DFT results

compound  symmetry  theory  average on-site force constant of Mn [N/m]  average on-site force constant of Ge [N/m]
tetragonal Mn₃Ge  #139  r2SCAN meta-GGA  146  149